DFT results

We ran SevenNet-l3i5 (machine-learned potential) on RbMgIrCl₆ (P312) and found that its C44 is 7.28 GPa, its ν_VRH is 0.325, its polycrystalline P-wave velocity is 3.238 km s⁻¹, its shear sound speed (polycrystalline) is 1.649 km s⁻¹ and its elastic Debye temperature θD is 179.6 K.
When Zr₃In₂Ga (P4/mmm) is calculated with PET-OMAD-S (machine-learned potential), the C44 is 78.76 GPa, the ν_VRH is 0.296, the polycrystalline P-wave velocity is 4.591 km s⁻¹, the shear sound speed (polycrystalline) is 2.472 km s⁻¹ and the elastic Debye temperature θD is 301.9 K.
When Sr₂NiCuP₂ (P6̄m2) is calculated with PET-OMat-S (machine-learned potential), the C44 is 38.41 GPa, the ν_VRH is 0.234, the polycrystalline P-wave velocity is 5.139 km s⁻¹, the shear sound speed (polycrystalline) is 3.030 km s⁻¹ and the elastic Debye temperature θD is 365.0 K.
We ran SevenNet-l3i5 (machine-learned potential) on Rh₂Co₅ (R3̄m) and found that its C44 is 85.50 GPa, its ν_VRH is 0.332, its polycrystalline P-wave velocity is 6.055 km s⁻¹, its shear sound speed (polycrystalline) is 3.037 km s⁻¹ and its elastic Debye temperature θD is 444.5 K.
When Ba₃FeSn₂O₉ (P3̄m1) is calculated with MACE-MPA-0 (machine-learned potential), the C44 is 62.52 GPa, the highest Γ-point phonon frequency of the simulation cell is 645.1 cm-1, the ν_VRH is 0.271, the polycrystalline P-wave velocity is 5.625 km s⁻¹, the shear sound speed (polycrystalline) is 3.151 km s⁻¹ and the elastic Debye temperature θD is 430.5 K.
We ran PET-MAD-S 1.6 (machine-learned potential) on Ti₃Cu₂ (I4/mmm) and found that its C44 is 85.88 GPa, its ν_VRH is 0.315, its polycrystalline P-wave velocity is 5.506 km s⁻¹, its shear sound speed (polycrystalline) is 2.864 km s⁻¹ and its elastic Debye temperature θD is 388.6 K. As measured, Cu0.4Ti0.6 (alloy, amorphous) has a Debye temperature of 306 K (calorimetric, melt-spun ribbon, from low-temperature T^3 term, pulse calorimetry).
We ran MACE-MPA-0 (machine-learned potential) on Ni₃Ag₃Sn₂ (R3̄m) and found that its C44 is 13.60 GPa, its ν_VRH is 0.410, its polycrystalline P-wave velocity is 3.161 km s⁻¹, its shear sound speed (polycrystalline) is 1.236 km s⁻¹ and its elastic Debye temperature θD is 163.5 K.
We ran PET-MAD-S 1.6 (machine-learned potential) on Sc₄RuAg₃ (P4/mmm) and found that its C44 is 48.01 GPa, its ν_VRH is 0.296, its polycrystalline P-wave velocity is 4.676 km s⁻¹, its shear sound speed (polycrystalline) is 2.519 km s⁻¹ and its elastic Debye temperature θD is 313.7 K.
When Sr₂Ag₃In₆ (P6̄2m) is calculated with PET-MAD-S 1.6 (machine-learned potential), the C44 is 19.49 GPa, the ν_VRH is 0.324, the polycrystalline P-wave velocity is 3.349 km s⁻¹, the shear sound speed (polycrystalline) is 1.710 km s⁻¹ and the elastic Debye temperature θD is 191.9 K.
We ran MACE-MPA-0 (machine-learned potential) on MnFe₇ (I4/mmm) and found that its C44 is 122.4 GPa, its ν_VRH is 0.265, its polycrystalline P-wave velocity is 5.815 km s⁻¹, its shear sound speed (polycrystalline) is 3.290 km s⁻¹ and its elastic Debye temperature θD is 480.3 K.
When NaAg₄Cl₅ (I4/mmm) is calculated with PET-MAD-S 1.6+D3(BJ) (machine-learned potential), the C44 is 2.55 GPa, the ν_VRH is 0.421, the polycrystalline P-wave velocity is 3.304 km s⁻¹, the shear sound speed (polycrystalline) is 1.217 km s⁻¹ and the elastic Debye temperature θD is 148.9 K.
When PtCu3 (Fmmm) is calculated with EAM (force field), the C44 is 87.81 GPa, the ν_VRH is 0.352, the polycrystalline P-wave velocity is 4.128 km s⁻¹, the shear sound speed (polycrystalline) is 1.970 km s⁻¹ and the elastic Debye temperature θD is 289.6 K.